| formula | space group | functional | result |
|---|---|---|---|
| monoclinic MnIBr4 | C2/c | r2SCAN+U+rVV10 | ρ × λ (worst axis) 299 ×10⁻¹⁶ Ω m²; transport spin polarisation 100 % |
| orthorhombic Cr2Co3Ir3 | Amm2 | r2SCAN | ρ × λ (worst axis) 12.4 ×10⁻¹⁶ Ω m²; transport spin polarisation -47 % |
| orthorhombic ZrNbB4 | Immm | r2SCAN | ρ × λ (worst axis) 10.5 ×10⁻¹⁶ Ω m² |
| rhombohedral Sc4PdCu2In | R-3m | r2SCAN | ρ × λ (worst axis) 13.4 ×10⁻¹⁶ Ω m² |
| rhombohedral Hf6SnC | R-3 | r2SCAN | ρ × λ (worst axis) 27.7 ×10⁻¹⁶ Ω m² |
| tetragonal TiV2Pt9 | P4/mmm | r2SCAN | ρ × λ (worst axis) 21.8 ×10⁻¹⁶ Ω m²; transport spin polarisation 9 % |
| tetragonal LaRuGa5 | P4/mmm | r2SCAN | ρ × λ (worst axis) 21.1 ×10⁻¹⁶ Ω m² |
| rhombohedral Ta2V3Si | R-3m | r2SCAN | ρ × λ (worst axis) 13.0 ×10⁻¹⁶ Ω m² |
| triclinic Ag3Zn2Ga3 | P-1 | r2SCAN | ρ × λ (worst axis) 12.4 ×10⁻¹⁶ Ω m² |
| WNi2Rh | I-4m2 | r2SCAN | ρ × λ (worst axis) 10.1 ×10⁻¹⁶ Ω m² |
| ScPSe3 | R-3 | r2SCAN+rVV10 | ρ × λ (worst axis) 188 ×10⁻¹⁶ Ω m² |
| tetragonal BaPdCuP2 | I-4m2 | r2SCAN | ρ × λ (worst axis) 20.7 ×10⁻¹⁶ Ω m² |
| tetragonal Sc5SnGe2 | I4/mcm | r2SCAN | ρ × λ (worst axis) 35.8 ×10⁻¹⁶ Ω m²; transport spin polarisation 16 % |
| orthorhombic Mg14ZnAl | Amm2 | r2SCAN | ρ × λ (worst axis) 13.5 ×10⁻¹⁶ Ω m² |
| tetragonal Ca5Pd3 | I4/mcm | r2SCAN | ρ × λ (worst axis) 37.3 ×10⁻¹⁶ Ω m² |
| orthorhombic Zr3Ni4Si4 | Immm | r2SCAN | ρ × λ (worst axis) 98.2 ×10⁻¹⁶ Ω m² |
| Sc2Zr3TaN6 | C2/m | r2SCAN | ρ × λ (worst axis) 15.6 ×10⁻¹⁶ Ω m² |
| tetragonal GdCo9Si2 | I41/amd | r2SCAN | ρ × λ (worst axis) 23.2 ×10⁻¹⁶ Ω m²; transport spin polarisation 70 % |
| FeAuAl2 | P4/mmm | r2SCAN | ρ × λ (worst axis) 18.3 ×10⁻¹⁶ Ω m² |
| hexagonal HoIr3B2 | P6/mmm | r2SCAN | ρ × λ (worst axis) 25.6 ×10⁻¹⁶ Ω m² |
| Sr2Rh3PtGe4 | P-4m2 | r2SCAN | ρ × λ (worst axis) 36.3 ×10⁻¹⁶ Ω m² |
| Mn2Fe2Ni2GaAl | P-4m2 | r2SCAN | ρ × λ (worst axis) 13.7 ×10⁻¹⁶ Ω m²; transport spin polarisation 14 % |
| orthorhombic Mn3GeN | Cmcm | r2SCAN | ρ × λ (worst axis) 34.3 ×10⁻¹⁶ Ω m² |
| hexagonal Ti6CrBi2 | P-62m | r2SCAN | ρ × λ (worst axis) 43.6 ×10⁻¹⁶ Ω m² |
| CaAu12In6 | R-3 | r2SCAN | ρ × λ (worst axis) 19.2 ×10⁻¹⁶ Ω m² |
| Nb2Pd3Pt4 | C2/m | r2SCAN | ρ × λ (worst axis) 25.0 ×10⁻¹⁶ Ω m² |
| tetragonal Y2RuAuC | P4/mmm | r2SCAN | ρ × λ (worst axis) 18.9 ×10⁻¹⁶ Ω m² |
| orthorhombic Sc3Zr5 | Pmm2 | r2SCAN | ρ × λ (worst axis) 46.5 ×10⁻¹⁶ Ω m² |
| hexagonal Zr4GaC2Sb | P-6m2 | r2SCAN | ρ × λ (worst axis) 43.1 ×10⁻¹⁶ Ω m² |
| La6PdAu | I4/mmm | r2SCAN | ρ × λ (worst axis) 19.1 ×10⁻¹⁶ Ω m² |
| monoclinic Li2AgNpS4 | P2/m | r2SCAN | ρ × λ (worst axis) 91.0 ×10⁻¹⁶ Ω m²; transport spin polarisation 76 % |
| orthorhombic Mg5In4Ga2 | Pbam | r2SCAN | ρ × λ (worst axis) 17.2 ×10⁻¹⁶ Ω m² |